DFT results

Ni migration along the Σ5 (310)[001] symmetric tilt grain boundary in fcc Ag / RPBE (remark: the same calculation in r2SCAN missed its lab check) / energy of the substitutional Ni above the most stable state of Ni there: 0.20 eV / energy of the pair of substitutional Ni and a vacancy on Ag sites above the most stable state of Ni there: 0.57 eV / energy of the Ni interstitial or interstitialcy above the most stable state of Ni there: 0.00 eV
Ni diffusion along the Σ3(111)[1-10] symmetric tilt GB in fcc Al / DFT (PBEsol) (remark: the same calculation in r2SCAN missed its lab check) / energy of the substitutional Ni above the most stable state of Ni there: 0.00 eV / energy of the pair of substitutional Ni and a vacancy on Al sites above the most stable state of Ni there: 0.66 eV / energy of the Ni interstitial or interstitialcy above the most stable state of Ni there: 0.77 eV
Ni diffusion in bulk bcc W / RPBE (remark: the same calculation in r2SCAN missed its lab check) / energy of the substitutional Ni above the most stable state of Ni there: 0.00 eV / energy of the pair of substitutional Ni and a vacancy on W sites above the most stable state of Ni there: 2.97 eV / energy of the Ni interstitial or interstitialcy above the most stable state of Ni there: 5.55 eV